Calculated properties

compound  space group  theory  result
triclinic RhClF₈  P-1, no. 2  r²SCAN+rVV10  4d orbital population per Rh atom (occupied states) 6.3; Rh 4d-band center vs. VBM (occupied states) -4.59 eV; 3p orbital population per Cl atom (occupied states) 3.4; Cl 3p-band center vs. VBM (occupied states) -5.61 eV; 2p orbital population per F atom (occupied states) 5.4; F 2p-band center vs. VBM (occupied states) -3.73 eV
tetragonal HgAgCs₂F₆  I4/mmm, no. 139  DFT-r2SCAN  5p orbital population per Cs atom (occupied states) 6.0; Cs 5p-band center vs. VBM (occupied states) -6.40 eV; 4d orbital population per Ag atom (occupied states) 9.3; Ag 4d-band center vs. VBM (occupied states) -2.63 eV; 5d orbital population per Hg atom (occupied states) 9.8; Hg 5d-band center vs. VBM (occupied states) -4.99 eV
La6Pt5Au  C2/m  DFT-r2SCAN  5d orbital population per Au atom (occupied states) 9.6; centre of gravity of the occupied Au 5d states with respect to the Fermi energy -5.22 eV
monoclinic Ti₄GeAs₇  Pm, no. 6  DFT-r2SCAN  3d orbital population per Ti atom (occupied states) 3.0; centre of gravity of the occupied Ti 3d states with respect to the Fermi energy -2.19 eV; 4s orbital population per Ge atom (occupied states) 1.4; centre of gravity of the occupied Ge 4s states with respect to the Fermi energy -8.69 eV; 4p orbital population per Ge atom (occupied states) 2.7; 4s orbital population per As atom (occupied states) 1.7
tetragonal Fe₅VSi₄  P4/mmm, no. 123  DFT-r2SCAN  3d orbital population per V atom (occupied states) 3.9; centre of gravity of the occupied V 3d states with respect to the Fermi energy -2.46 eV; 3d orbital population per Fe atom (occupied states) 7.2; centre of gravity of the occupied Fe 3d states with respect to the Fermi energy -2.37 eV; 3p orbital population per Si atom (occupied states) 2.8; centre of gravity of the occupied Si 3p states with respect to the Fermi energy -5.78 eV
orthorhombic Sn₂Pd₉Ba₃  Immm, no. 71  DFT-r2SCAN  5p orbital population per Sn atom (occupied states) 2.8; centre of gravity of the occupied Sn 5p states with respect to the Fermi energy -3.15 eV
orthorhombic GaZr₂Y  Cmcm, no. 63  DFT-r2SCAN  4p orbital population per Ga atom (occupied states) 2.6; centre of gravity of the occupied Ga 4p states with respect to the Fermi energy -1.43 eV
hexagonal Ga(IO₃)₃ (gallium(III) iodate)  P6₃, no. 173  DFT-r2SCAN  4s orbital population per Ga atom (occupied states) 0.5; Ga 4s-band center vs. VBM (occupied states) -6.47 eV; 4p orbital population per Ga atom (occupied states) 0.8; Ga 4p-band center vs. VBM (occupied states) -4.42 eV; 5p orbital population per I atom (occupied states) 2.2; I 5p-band center vs. VBM (occupied states) -4.81 eV
orthorhombic Ga₂RuLa₃  Pnma, no. 62  DFT-r2SCAN  5d orbital population per La atom (occupied states) 2.1; centre of gravity of the occupied La 5d states with respect to the Fermi energy -1.71 eV; 4f orbital population per La atom (occupied states) 0.2; centre of gravity of the occupied La 4f states with respect to the Fermi energy -1.29 eV; 4d orbital population per Ru atom (occupied states) 7.3; centre of gravity of the occupied Ru 4d states with respect to the Fermi energy -2.04 eV
Ra3Cu2H8  R-3m  DFT-r2SCAN  3d orbital population per Cu atom (occupied states) 9.8; Cu 3d-band center vs. VBM (occupied states) -1.80 eV; 1s orbital population per H atom (occupied states) 1.6; H 1s-band center vs. VBM (occupied states) -3.12 eV
Ni2AuSn  Pmmn  DFT-r2SCAN  3d orbital population per Ni atom (occupied states) 9.0; centre of gravity of the occupied Ni 3d states with respect to the Fermi energy -1.59 eV; 5d orbital population per Au atom (occupied states) 9.6; centre of gravity of the occupied Au 5d states with respect to the Fermi energy -5.27 eV; 5s orbital population per Sn atom (occupied states) 1.5; centre of gravity of the occupied Sn 5s states with respect to the Fermi energy -8.54 eV
monoclinic C₆H₆ClNO₂S  Cc, no. 9  r²SCAN+rVV10  2p orbital population per N atom (occupied states) 4.3; N 2p-band center vs. VBM (occupied states) -4.68 eV; 3p orbital population per S atom (occupied states) 1.6; S 3p-band center vs. VBM (occupied states) -7.18 eV; 3p orbital population per Cl atom (occupied states) 5.0; Cl 3p-band center vs. VBM (occupied states) -2.70 eV
orthorhombic Pt₂YbSi  Pnma, no. 62  DFT-r2SCAN  3p orbital population per Si atom (occupied states) 2.8; centre of gravity of the occupied Si 3p states with respect to the Fermi energy -4.33 eV
trigonal Ga₂MgSc₃  P-3m1, no. 164  DFT-r2SCAN  3d orbital population per Sc atom (occupied states) 2.0; centre of gravity of the occupied Sc 3d states with respect to the Fermi energy -1.55 eV; 4s orbital population per Ga atom (occupied states) 1.3; centre of gravity of the occupied Ga 4s states with respect to the Fermi energy -6.61 eV; 4p orbital population per Ga atom (occupied states) 2.8; centre of gravity of the occupied Ga 4p states with respect to the Fermi energy -2.32 eV
Fr3NaLi2(BO3)2  P-1  DFT-r2SCAN  2p orbital population per B atom (occupied states) 1.1; B 2p-band center vs. VBM (occupied states) -3.53 eV; 2p orbital population per O atom (occupied states) 5.2; O 2p-band center vs. VBM (occupied states) -1.97 eV
trigonal Fr₃H₂Br  P-3m1, no. 164  r²SCAN+rVV10  1s orbital population per H atom (occupied states) 1.6; H 1s-band center vs. VBM (occupied states) -0.41 eV; 4p orbital population per Br atom (occupied states) 5.8; Br 4p-band center vs. VBM (occupied states) -2.20 eV
Y4Ru3Au  P4/mmm  DFT-r2SCAN  4d orbital population per Y atom (occupied states) 2.1; centre of gravity of the occupied Y 4d states with respect to the Fermi energy -1.91 eV; 4d orbital population per Ru atom (occupied states) 7.5; centre of gravity of the occupied Ru 4d states with respect to the Fermi energy -1.48 eV; 5d orbital population per Au atom (occupied states) 9.5; centre of gravity of the occupied Au 5d states with respect to the Fermi energy -5.12 eV
orthorhombic Pd₂NbTaB₂  Amm2, no. 38  DFT-r2SCAN  5d orbital population per Ta atom (occupied states) 3.8; centre of gravity of the occupied Ta 5d states with respect to the Fermi energy -3.52 eV; 4d orbital population per Nb atom (occupied states) 4.0; centre of gravity of the occupied Nb 4d states with respect to the Fermi energy -3.34 eV; 4d orbital population per Pd atom (occupied states) 9.2; centre of gravity of the occupied Pd 4d states with respect to the Fermi energy -3.50 eV
La2IrPt  P21/m  DFT-r2SCAN  5d orbital population per Pt atom (occupied states) 9.0; centre of gravity of the occupied Pt 5d states with respect to the Fermi energy -3.36 eV
tetragonal Pd₃ZrSr₂As₄  P-4m2, no. 115  DFT-r2SCAN  4d orbital population per Zr atom (occupied states) 3.1; centre of gravity of the occupied Zr 4d states with respect to the Fermi energy -2.80 eV; 4d orbital population per Pd atom (occupied states) 9.3; centre of gravity of the occupied Pd 4d states with respect to the Fermi energy -3.48 eV; 4s orbital population per As atom (occupied states) 1.7; centre of gravity of the occupied As 4s states with respect to the Fermi energy -11.54 eV
monoclinic InCdSrBr₅  C2/c, no. 15  r²SCAN+rVV10  4d orbital population per Cd atom (occupied states) 10; Cd 4d-band center vs. VBM (occupied states) -7.78 eV; 5s orbital population per In atom (occupied states) 2.0; In 5s-band center vs. VBM (occupied states) -2.00 eV; 5p orbital population per In atom (occupied states) 0.8; 4p orbital population per Br atom (occupied states) 5.6
cubic InAg₂Ca  Fm-3m, no. 225  DFT-r2SCAN  4d orbital population per Ag atom (occupied states) 9.8; centre of gravity of the occupied Ag 4d states with respect to the Fermi energy -5.05 eV; 5s orbital population per In atom (occupied states) 1.5; centre of gravity of the occupied In 5s states with respect to the Fermi energy -5.60 eV; 5p orbital population per In atom (occupied states) 3.0; centre of gravity of the occupied In 5p states with respect to the Fermi energy -2.17 eV
monoclinic PuLaO₅  C2/c, no. 15  r²SCAN+U  5f orbital population per Pu atom (occupied states) 4.7; Pu 5f-band center vs. VBM (occupied states) -1.80 eV; 2p orbital population per O atom (occupied states) 4.5; O 2p-band center vs. VBM (occupied states) -2.01 eV
monoclinic Sn₂Co₂YLaC  Cm, no. 8  DFT-r2SCAN  2p orbital population per C atom (occupied states) 3.2; centre of gravity of the occupied C 2p states with respect to the Fermi energy -4.14 eV
monoclinic Ba₂SiSe₂S₂  P2₁/m, no. 11  r²SCAN+rVV10  5p orbital population per Ba atom (occupied states) 6.0; Ba 5p-band center vs. VBM (occupied states) -12.43 eV; 3p orbital population per Si atom (occupied states) 2.3; 4p orbital population per Se atom (occupied states) 5.0; Se 4p-band center vs. VBM (occupied states) -1.76 eV; 3p orbital population per S atom (occupied states) 5.1
triclinic C₁₃H₁₆AuCl₃N₂  P-1, no. 2  r²SCAN+rVV10  2p orbital population per C atom (occupied states) 2.9; C 2p-band center vs. VBM (occupied states) -4.78 eV; 3p orbital population per Cl atom (occupied states) 5.3; Cl 3p-band center vs. VBM (occupied states) -2.65 eV
BiCr2TaO8  Cmmm  r²SCAN+U  6s orbital population per Bi atom (occupied states) 1.0; Bi 6s-band center vs. VBM (occupied states) -9.88 eV; 6p orbital population per Bi atom (occupied states) 1.1; Bi 6p-band center vs. VBM (occupied states) -5.38 eV; 3d orbital population per Cr atom (occupied states) 4.0; Cr 3d-band center vs. VBM (occupied states) -2.32 eV
monoclinic VIn₂Cl₂F₂  C2/m, no. 12  r²SCAN+U+rVV10  3p orbital population per Cl atom (occupied states) 5.5; Cl 3p-band center vs. VBM (occupied states) -4.16 eV; 2p orbital population per F atom (occupied states) 5.6; F 2p-band center vs. VBM (occupied states) -6.04 eV
B2 OsTi  -  DFT-r2SCAN  3d orbital population per Ti atom (occupied states) 2.8; centre of gravity of the occupied Ti 3d states with respect to the Fermi energy -2.87 eV; 5d orbital population per Os atom (occupied states) 7.0; centre of gravity of the occupied Os 5d states with respect to the Fermi energy -3.12 eV
cubic In₃RuSc  Pm-3m, no. 221  DFT-r2SCAN  3d orbital population per Sc atom (occupied states) 2.0; centre of gravity of the occupied Sc 3d states with respect to the Fermi energy -2.01 eV; 4d orbital population per Ru atom (occupied states) 7.6; centre of gravity of the occupied Ru 4d states with respect to the Fermi energy -1.89 eV; 5s orbital population per In atom (occupied states) 1.0; centre of gravity of the occupied In 5s states with respect to the Fermi energy -6.22 eV
tetragonal Cu₄Mg₈La  I4/mmm, no. 139  DFT-r2SCAN  5d orbital population per La atom (occupied states) 3.3; centre of gravity of the occupied La 5d states with respect to the Fermi energy -1.39 eV; 4f orbital population per La atom (occupied states) 0.1; centre of gravity of the occupied La 4f states with respect to the Fermi energy -1.27 eV; 3d orbital population per Cu atom (occupied states) 9.8; centre of gravity of the occupied Cu 3d states with respect to the Fermi energy -2.97 eV
monoclinic PaSr₂Na₃S₆  C2/m, no. 12  r²SCAN+rVV10  6d orbital population per Pa atom (occupied states) 2.8; 5f orbital population per Pa atom (occupied states) 1.7; Pa 5f-band center vs. VBM (occupied states) -0.74 eV; 3p orbital population per S atom (occupied states) 5.0; S 3p-band center vs. VBM (occupied states) -1.16 eV